First-principles data

- ceria (CeO2) (Fm-3m), Zr on Ce's site: DD-RSH-CAM distance from the Zr atom to its nearest neighbour, O (charge +3) 2.03 Å, displacement of the Zr atom from the lattice site (charge +3) 0.42 Å, distance from the Zr atom to its nearest neighbour, O (charge +2) 2.07 Å, displacement of the Zr atom from the lattice site (charge +2) 0.38 Å, distance from the Zr atom to its nearest neighbour, O (charge 0) 2.27 Å, displacement of the Zr atom from the lattice site (charge 0) 0.01 Å